Calculated properties

HSE06 gives TaMo3S5Se3 [P3m1] (+3% biaxial strain in the (0001) plane) (remark: doubtful) a maximum local spin moment of 0.035 Bohr magnetons.